Calculated properties

According to r²SCAN, CaFe6As4 (P-6m2) has an unscreened plasma frequency of 1.40 eV, a root-mean-square Fermi velocity of 1.61 ×10⁵ m/s, a ρλ of 42.4 ×10⁻¹⁶ Ω m², a min. plasma freq. of 0.91 eV, a largest intraband plasma frequency of 2.05 eV and a resistivity scaling figure of merit ρλ for the best axis of 20.9 ×10⁻¹⁶ Ω m². According to r²SCAN, Mn₃Pd₅ (P4/mmm) has an unscreened plasma frequency of 3.92 eV, a root-mean-square Fermi velocity of 5.83 ×10⁵ m/s, a ρλ of 20.5 ×10⁻¹⁶ Ω m², a min. plasma freq. of 3.25 eV, a largest intraband plasma frequency of 4.22 eV and a resistivity scaling figure of merit ρλ for the best axis of 17.5 ×10⁻¹⁶ Ω m². According to r²SCAN, Ge₃Pd₄Y₂Zn (P4̄m2) has an unscreened plasma frequency of 4.44 eV, a root-mean-square Fermi velocity of 5.51 ×10⁵ m/s, a ρλ of 14.2 ×10⁻¹⁶ Ω m², a min. plasma freq. of 3.37 eV, a largest intraband plasma frequency of 4.89 eV and a resistivity scaling figure of merit ρλ for the best axis of 11.5 ×10⁻¹⁶ Ω m². At the r²SCAN level, CrSe₄Sn₂ (Pbam) shows an unscreened plasma frequency of 1.95 eV, a root-mean-square Fermi velocity of 3.12 ×10⁵ m/s, a ρλ of 45.1 ×10⁻¹⁶ Ω m², a min. plasma freq. of 1.33 eV, a largest intraband plasma frequency of 2.20 eV and a resistivity scaling figure of merit ρλ for the best axis of 36.1 ×10⁻¹⁶ Ω m². At the r²SCAN level, Al₃CuY₈ (P6₃mc) shows an unscreened plasma frequency of 1.77 eV, a root-mean-square Fermi velocity of 1.77 ×10⁵ m/s, a ρλ of 30.3 ×10⁻¹⁶ Ω m², a min. plasma freq. of 1.44 eV, a largest intraband plasma frequency of 2.28 eV and a resistivity scaling figure of merit ρλ for the best axis of 18.5 ×10⁻¹⁶ Ω m². At the r²SCAN level, CrNi₂Rh₅ (I4/mmm) shows an unscreened plasma frequency of 5.80 eV, a root-mean-square Fermi velocity of 4.13 ×10⁵ m/s, a ρλ of 6.48 ×10⁻¹⁶ Ω m², a min. plasma freq. of 5.38 eV, a largest intraband plasma frequency of 6.00 eV and a resistivity scaling figure of merit ρλ for the best axis of 6.04 ×10⁻¹⁶ Ω m². At the r²SCAN level, Ir2MnAl (P4/mmm) shows an unscreened plasma frequency of 2.69 eV, a root-mean-square Fermi velocity of 3.32 ×10⁵ m/s, a ρλ of 26.1 ×10⁻¹⁶ Ω m², a min. plasma freq. of 1.30 eV, a largest intraband plasma frequency of 3.17 eV and a resistivity scaling figure of merit ρλ for the best axis of 19.8 ×10⁻¹⁶ Ω m². According to r²SCAN, PdSr₃Zn (P2₁/m) has an unscreened plasma frequency of 3.12 eV, a root-mean-square Fermi velocity of 3.96 ×10⁵ m/s, a ρλ of 22.1 ×10⁻¹⁶ Ω m², a min. plasma freq. of 2.75 eV, a largest intraband plasma frequency of 3.48 eV and a resistivity scaling figure of merit ρλ for the best axis of 20.1 ×10⁻¹⁶ Ω m². According to r²SCAN, BCCoSc (P4/nmm) has an unscreened plasma frequency of 2.78 eV, a root-mean-square Fermi velocity of 2.76 ×10⁵ m/s, a ρλ of 19.0 ×10⁻¹⁶ Ω m², a min. plasma freq. of 1.17 eV, a largest intraband plasma frequency of 3.31 eV and a resistivity scaling figure of merit ρλ for the best axis of 13.7 ×10⁻¹⁶ Ω m². At the r²SCAN level, Co₁₂Er₂P₇ (P6̄) shows an unscreened plasma frequency of 1.39 eV, a root-mean-square Fermi velocity of 1.47 ×10⁵ m/s, a ρλ of 39.9 ×10⁻¹⁶ Ω m², a min. plasma freq. of 1.09 eV, a largest intraband plasma frequency of 1.85 eV and a resistivity scaling figure of merit ρλ for the best axis of 21.6 ×10⁻¹⁶ Ω m². At the r²SCAN level, FeGa₃Hf₄ (Pmm2) shows an unscreened plasma frequency of 2.55 eV, a root-mean-square Fermi velocity of 2.67 ×10⁵ m/s, a ρλ of 22.7 ×10⁻¹⁶ Ω m², a min. plasma freq. of 1.54 eV, a largest intraband plasma frequency of 3.30 eV and a resistivity scaling figure of merit ρλ for the best axis of 14.5 ×10⁻¹⁶ Ω m². According to r²SCAN, Au₄In₄Sr₃ (Immm) has an unscreened plasma frequency of 3.84 eV, a root-mean-square Fermi velocity of 6.34 ×10⁵ m/s, a ρλ of 22.9 ×10⁻¹⁶ Ω m², a min. plasma freq. of 3.51 eV, a largest intraband plasma frequency of 4.12 eV and a resistivity scaling figure of merit ρλ for the best axis of 20.2 ×10⁻¹⁶ Ω m². According to r2SCAN+rVV10, AsBa₆Rh₂ (C2/m) has an unscreened plasma frequency of 1.43 eV, a root-mean-square Fermi velocity of 2.49 ×10⁵ m/s, a ρλ of 63.5 ×10⁻¹⁶ Ω m², a min. plasma freq. of 0.96 eV, a largest intraband plasma frequency of 1.64 eV and a resistivity scaling figure of merit ρλ for the best axis of 48.5 ×10⁻¹⁶ Ω m². According to r²SCAN, N₂SnZr₃ (P6₃/mmc) has an unscreened plasma frequency of 3.60 eV, a root-mean-square Fermi velocity of 5.22 ×10⁵ m/s, a ρλ of 20.6 ×10⁻¹⁶ Ω m², a min. plasma freq. of 3.24 eV, a largest intraband plasma frequency of 3.77 eV and a resistivity scaling figure of merit ρλ for the best axis of 19.1 ×10⁻¹⁶ Ω m². According to r²SCAN, Ga₂IrSr (Cmcm) has an unscreened plasma frequency of 4.45 eV, a root-mean-square Fermi velocity of 5.96 ×10⁵ m/s, a ρλ of 15.9 ×10⁻¹⁶ Ω m², a min. plasma freq. of 2.47 eV, a largest intraband plasma frequency of 5.28 eV and a resistivity scaling figure of merit ρλ for the best axis of 12.1 ×10⁻¹⁶ Ω m². At the r²SCAN level, Au₃BiMg₄ (R3̄m) shows an unscreened plasma frequency of 6.13 eV, a root-mean-square Fermi velocity of 10.4 ×10⁵ m/s, a ρλ of 14.1 ×10⁻¹⁶ Ω m², a min. plasma freq. of 6.09 eV, a largest intraband plasma frequency of 6.22 eV and a resistivity scaling figure of merit ρλ for the best axis of 13.5 ×10⁻¹⁶ Ω m². At the r²SCAN level, ordered MnGa₀.₅Al₀.₅ (Pmmm) shows an unscreened plasma frequency of 3.50 eV, a root-mean-square Fermi velocity of 4.47 ×10⁵ m/s, a ρλ of 19.9 ×10⁻¹⁶ Ω m², a min. plasma freq. of 2.63 eV, a largest intraband plasma frequency of 4.58 eV and a resistivity scaling figure of merit ρλ for the best axis of 12.6 ×10⁻¹⁶ Ω m². According to r²SCAN, PtCrRhO6 (P-31c) has an unscreened plasma frequency of 1.60 eV, a root-mean-square Fermi velocity of 1.34 ×10⁵ m/s, a ρλ of 28.7 ×10⁻¹⁶ Ω m², a min. plasma freq. of 1.08 eV, a largest intraband plasma frequency of 1.81 eV and a resistivity scaling figure of merit ρλ for the best axis of 23.5 ×10⁻¹⁶ Ω m². At the r²SCAN level, Fe₉Sc₂Y (R3̄m) shows an unscreened plasma frequency of 3.15 eV, a root-mean-square Fermi velocity of 3.06 ×10⁵ m/s, a ρλ of 18.9 ×10⁻¹⁶ Ω m², a min. plasma freq. of 2.87 eV, a largest intraband plasma frequency of 3.28 eV and a resistivity scaling figure of merit ρλ for the best axis of 17.6 ×10⁻¹⁶ Ω m². According to r²SCAN, La₃Rh₄Sb₄ (Immm) has an unscreened plasma frequency of 2.33 eV, a root-mean-square Fermi velocity of 3.35 ×10⁵ m/s, a ρλ of 32.3 ×10⁻¹⁶ Ω m², a min. plasma freq. of 2.15 eV, a largest intraband plasma frequency of 2.44 eV and a resistivity scaling figure of merit ρλ for the best axis of 28.4 ×10⁻¹⁶ Ω m². At the r²SCAN level, Fe₂MgY₆ (Immm) shows an unscreened plasma frequency of 1.66 eV, a root-mean-square Fermi velocity of 1.67 ×10⁵ m/s, a ρλ of 32.8 ×10⁻¹⁶ Ω m², a min. plasma freq. of 1.38 eV, a largest intraband plasma frequency of 2.04 eV and a resistivity scaling figure of merit ρλ for the best axis of 23.4 ×10⁻¹⁶ Ω m². At the r2SCAN+rVV10 level, AgK₄Pu₃Se₈ (R3̄m) shows an unscreened plasma frequency of 0.25 eV, a root-mean-square Fermi velocity of 0.35 ×10⁵ m/s, a ρλ of 296 ×10⁻¹⁶ Ω m², a min. plasma freq. of 0.03 eV, a largest intraband plasma frequency of 0.31 eV and a resistivity scaling figure of merit ρλ for the best axis of 198 ×10⁻¹⁶ Ω m². According to r²SCAN, AlIr₃Sc₂ (Cmmm) has an unscreened plasma frequency of 2.05 eV, a root-mean-square Fermi velocity of 5.51 ×10⁵ m/s, a ρλ of 70.5 ×10⁻¹⁶ Ω m², a min. plasma freq. of 1.61 eV, a largest intraband plasma frequency of 2.68 eV and a resistivity scaling figure of merit ρλ for the best axis of 44.6 ×10⁻¹⁶ Ω m². According to r²SCAN, AgBPt₃ (R3̄m) has an unscreened plasma frequency of 5.13 eV, a root-mean-square Fermi velocity of 6.06 ×10⁵ m/s, a ρλ of 12.9 ×10⁻¹⁶ Ω m², a min. plasma freq. of 5.01 eV, a largest intraband plasma frequency of 5.19 eV and a resistivity scaling figure of merit ρλ for the best axis of 12.6 ×10⁻¹⁶ Ω m².